First-principles data

Q: What does DFT-r2SCAN give for Mn5Si3-type Y5Si3?
A: The formation enthalpy is -0.8 eV per atom.

Task: estimate the r²SCAN+rVV10 result for Ga4GeS4 (No. 82).
Answer: bulk elastic modulus 47 GPa

Q: What does r²SCAN+rVV10 give for CdSiAs2 (P-42c)?
A: The bulk elastic modulus is 70 GPa.

Q: What does r²SCAN, from the Fermi surface give for CuLiSi (No. 194)?
A: The mean free-carrier plasma frequency ω_pl is 6.75 eV.